Computed values

Calculations on In2Tl3LiI6 in C2/m with r²SCAN+rVV10 yield a quadrupole coupling size (In) of 18.0 MHz and a highest NQR line (In) of 2.87 MHz.

Calculations on CoScH3 in Cmcm with r2SCAN yield an energy above hull of 0.0 meV/atom, a cohesive energy of 3.66 eV/atom and a density of 4.56 g/cm³.

With r2SCAN, we obtain for Ga2SiF6 in Pnnm a distance to the next valence band of 0.00 eV.

With r2SCAN, we obtain for A-site-ordered perovskite Ru4Cu3SrO12 a field gradient's asymmetry (Ru) of 0.00, a quadrupole coupling size (Ru) of 2.69 MHz, a highest NQR line (Ru) of 0.808 MHz, a field gradient Vzz (O) of -9.04 ×10²¹ V/m², a field gradient's asymmetry (O) of 0.32 and a quadrupole coupling size (O) of 5.60 MHz.